Simulation summary

| formula | space group | system | experiment | theory | remark | calculated band gap [eV] |
|---|---|---|---|---|---|---|
| cubic SrF2 | Fm-3m | - | - | GGA-PBEsol | - | 6.90 |
| kesterite Cu2ZnSnS4 | - | uniaxial strain ∥ [001]: -4.5% | - | B1WC | - | 1.16 |
| InAlO2 | Cm | - | - | HISS | - | 1.03 |
| ScPt2Zn3 | P6/mmm | +0.5% biaxial strain in the (0001) plane | - | HISS | - | 0.00 |
| triclinic TaNbAgCl12 | P1 | - | - | HSE06+D3(BJ) | - | 0.00 |
| orthorhombic CuC2N3 | Cmcm | +2% (010) biaxial strain, out-of-plane dimension fixed | - | HSE06+D3 | - | 3.90 |
| SrPbTi2O6 | Pmm2 | on the lattice of CaPbTi2O6 | Pb0.5Sr0.5TiO3 (alloy): optical gap 3.55 eV (film) | DD-RSH-CAM | - | 4.89 |
| orthorhombic Li3PSe4 | Pmn21 | at 6 GPa | - | GGA-PBEsol | doubtful: two programs disagree under PBEsol | 1.49 |
| trigonal BaPtBiO6 | P312 | uniaxial strain ∥ [11-20]: -1% | - | HSE06 | - | 0.00 |
| orthorhombic Nb3Cu | Cmmm | - | - | HSE06 | - | 0.00 |
| LaTa2Ru3 | P4/mmm | - | - | r²SCAN | - | 0.00 |
| ZnSiN2 | R3m | -1% biaxial strain in the (10-10) plane | - | HSE06+D3(BJ) | - | 2.10 |